Within r²SCAN, MnMoN₂ (space group Pbcm) is found to have a shear elastic modulus of 126 GPa and a Young's modulus E of 325 GPa.
LuNi₅ (space group P6/mmm) was studied in r²SCAN, where its mass per unit volume equals 10.02 g cm⁻³, its formation energy with respect to competing phases equals -17 meV per atom, its atomization energy per atom equals 4.87 eV atom⁻¹ and its density of states at the Fermi level equals 0.72 per eV per atom.